First-principles data

[r2SCAN meta-GGA] TlSc4S3 [No. 194]: shear modulus G = 51 GPa, modulus of elasticity in tension = 129 GPa
[r2SCAN+U] ZnW2O6 [No. 31]: shear modulus G = 74 GPa, modulus of elasticity in tension = 191 GPa
[r2SCAN meta-GGA] HfTi2C3 [No. 164]: shear modulus G = 189 GPa, modulus of elasticity in tension = 453 GPa
[r2SCAN meta-GGA] TiMn2Ga5 [I4/mmm]: shear modulus G = 73 GPa, modulus of elasticity in tension = 175 GPa
[r2SCAN meta-GGA] alpha-selenium dioxide: shear modulus G = 13 GPa, modulus of elasticity in tension = 33 GPa
[r2SCAN meta-GGA] Co8Cu [No. 139]: shear modulus G = 92 GPa, modulus of elasticity in tension = 240 GPa
[r2SCAN meta-GGA] Fe6Ga2Al [No. 12]: shear modulus G = 57 GPa, modulus of elasticity in tension = 152 GPa
[r2SCAN meta-GGA] Dy3Ni2Ga3 [No. 63]: shear modulus G = 32.4 GPa, modulus of elasticity in tension = 87 GPa
[r2SCAN meta-GGA] HfVSi [No. 139], spin-unpolarized: shear modulus G = 73.9 GPa, modulus of elasticity in tension = 194 GPa
[r2SCAN meta-GGA] Nb2FeB2 [P4/mbm]: shear modulus G = 169 GPa, modulus of elasticity in tension = 414 GPa
[r2SCAN+rVV10] (HPOI3)(AsF6) [No. 62]: shear modulus G = 7 GPa, modulus of elasticity in tension = 17 GPa
[r2SCAN meta-GGA] NbVO4 [No. 60]: shear modulus G = 104 GPa, modulus of elasticity in tension = 272 GPa
[r2SCAN meta-GGA] Fe13Rh3 [No. 123]: shear modulus G = 85 GPa, modulus of elasticity in tension = 224 GPa
[r2SCAN meta-GGA] Ti2ZnAl [P4/mmm]: shear modulus G = 73 GPa, modulus of elasticity in tension = 182 GPa
[r2SCAN+U] orthorhombic sodium manganese dioxide: shear modulus G = 71 GPa, modulus of elasticity in tension = 173 GPa
[r2SCAN meta-GGA] Co5SiB2 [No. 140]: shear modulus G = 103 GPa, modulus of elasticity in tension = 271 GPa